[WO3(C6H4NO2)(OH)]²⁻(aq) (distorted octahedral, singlet, ligand bound by 1 carboxyl O and 1 ring N; ligand, in any protonation state: picolinate) was studied in ωB97M-V/SMD//B3LYP-D4 with no outer waters, where its intrinsic atomic orbital charge on W equals 1.97 e, its intrinsic atomic orbital charge on the picolinate ligand equals -0.63 e, its mean intrinsic atomic orbital charge per oxo ligand equals -0.91 e, its intrinsic atomic orbital charge on the hydroxide ligand equals -0.61 e and its intrinsic atomic orbital charge on the most positive H equals 0.374 e.